Calculated properties

Compound, System, Theory, Remark, Infrared intensity per cell of a single line as high as the gain peak [km/mol]
hydroxylated (101) face of α-cristobalite SiO2 with 4.9 OH nm⁻² present as single silanols, "gain peak (mostly the antisymmetric Si-O stretch of O bonded to two Si) in the infrared difference spectrum (after less before, reacting groups only, field normal to the surface, 20 cm-1 line width) of the step O-H* + SiH3(NiPr2) → O-SiH3* + HNiPr2, 1.6 nm² cell", r²SCAN+rVV10, not checked against measurements; the product may have lower forms, 240